Calculated properties

RPBE gives the monoclinic Mn6Fe7(1 1 -4) surface (C2/m) (slab: large) a RPBE adsorption energy of H of -0.479 eV.

optB86b-vdW predicts that trigonal La4Sn2I3 (P-3m1) has a calculated density of 5.79 g/cm^3, an energy relative to the most stable decomposition products of 16 meV per atom and a DOS(E_F) of 0.35 per eV per atom.

r²SCAN gives a dilute Nb solute in V2C (P-3m1) a V-site substitutional solution enthalpy of Nb of 0.13 eV, a heat of solution of niobium on the vanadium sublattice at the solubility limit of 0.45 eV, a volume change per Nb atom substituting for V of 5.1 Å³ and a binding energy E_bind of the Nb–vacancy pair (Nb on the V sublattice) of 0.35 eV.

r²SCAN gives the orthorhombic NbFeP(0 1 3) surface (Pnma) (no spin) a specific surface energy of 2.55 J m-2.